Task: estimate the DD-PBE0 on HSE06 geometries result for a Se(Si)-Au(Si) pair in Si-I (charge +1, spin 1, about C3v symmetry, nucleus: Si with 4 Si at 2.35 to 2.36 Å, 5.84 Å from the atom with the most spin, mean of 3 alike) (remark: the ground state is unsure).
Answer: net spin on the atom (in its Voronoi cell) 0.020 electrons

Task: estimate the DD-PBE0 on HSE06 geometries result for a Ge(La)-Ge(La) pair in A-type La2O3 (charge +1, spin 1/2, about C1 symmetry, nucleus: La with 7 O at 2.31 to 3.03 Å, 4.89 Å from the atom with the most spin) (remark: this charge is never the stable one).
Answer: net spin on the atom (in its Voronoi cell) 0.004 electrons

Q: What does HSE give for a C(Si)-Al(Si) pair in 3C-CSi (3C polytype, charge 0, spin 1/2, about Cs symmetry, nucleus: Si with 4 C at 1.86 to 1.94 Å, 1.94 Å from the atom with the most spin, mean of 2 alike)?
A: The net spin on the atom (in its Voronoi cell) is 0.005 electrons, the net s spin on the atom (in its PAW sphere) is -0.003 electrons, the net p spin on the atom (in its PAW sphere) is -0.003 electrons and the net d spin on the atom (in its PAW sphere) is 0.008 electrons.

Q: What does HSE give for a V(O)-W(Hf) pair in hafnium zirconium oxide (HfZrO4) (space group Pc) (polar orthorhombic phase, Hf and Zr in alternate (001) planes, charge -1, spin 1/2, on the O site with 1 Hf and 2 Zr at a mean 2.11 Å, about C1 symmetry, nucleus: Zr with 7 O at 2.03 to 2.32 Å, 3.44 Å from the atom with the most spin) (remark: this charge is never the stable one; the ground state is unsure)?
A: The net spin on the atom (in its Voronoi cell) is 0.007 electrons, the net s spin on the atom (in its PAW sphere) is 0.002 electrons and the net d spin on the atom (in its PAW sphere) is 0.005 electrons.

Q: What does PBEsol on HSE06 geometries give for F on O's site next to N on O's site in HfO2 (space group Pca21) (charge -1, spin 1/2, on the O site with 3 Hf at a mean 2.10 Å and the O site with 4 Hf at a mean 2.18 Å, about C1 symmetry, nucleus: F with 3 Hf at 2.15 to 2.31 Å, part of the defect, 2.15 Å from the atom with the most spin) (remark: this charge is never the stable one; the electron may be partly the host's own)?
A: The net spin on the atom (in its Voronoi cell) is 0.009 electrons.

Task: estimate the DD-PBE0 on HSE06 geometries result for a Ti(Zr)-La(Zr) pair in m-O2Zr (charge -2, spin 1/2, about C1 symmetry, nucleus: La with 7 O at 2.27 to 2.48 Å, part of the defect, 3.8 Å from the atom with the most spin).
Answer: net spin on the atom (in its Voronoi cell) 0.002 electrons

Task: estimate the HSE result for Cr on Ge's site in diamond-cubic Ge (space group Fd-3m) (at the measured lattice, charge -1, spin 3/2, about C3v symmetry, nucleus: Ge with 4 Ge at 2.45 to 2.46 Å, 6.17 Å from the atom with the most spin, mean of 6 alike) (remark: may be spin-contaminated; sensitive to the k-mesh).
Answer: net spin on the atom (in its Voronoi cell) -0.018 electrons, net s spin on the atom (in its PAW sphere) -0.001 electrons, net p spin on the atom (in its PAW sphere) -0.010 electrons and net d spin on the atom (in its PAW sphere) -0.001 electrons

Task: estimate the HSE result for an Y(Zr)-N(O) pair in O4SiZr (space group I41/amd) (charge 0, spin 1, about Cs symmetry, nucleus: Si with 3 O at 1.58 to 1.60 Å and 1 N at 1.78 Å, 1.78 Å from the atom with the most spin).
Answer: net spin on the atom (in its Voronoi cell) 0.001 electrons, net s spin on the atom (in its PAW sphere) -0.006 electrons, net p spin on the atom (in its PAW sphere) -0.015 electrons and net d spin on the atom (in its PAW sphere) 0.004 electrons